According to HSE06, the (001) surface of Ta4NbC4 (I4/m) (6.7 Å film) has a WF of 3.44 eV.

According to HSE06+D3(BJ), an ultrathin sheet of GaSnTe (R-3m) (2 layers) has a calculated electronic band gap of 0.00 eV.

According to TM, the (001) surface of PtSbAs (P21/c) (12.5 Å film) has a WF of 4.84 eV.

At the PBEsol level, Ti<sub>2</sub>FeIn (P4/mmm) shows a density of states within about 0.2 eV of the Fermi energy of 1.034 states/eV per atom and an avg. Fermi velocity v<sub>F</sub> of 1.886 10⁵ m/s.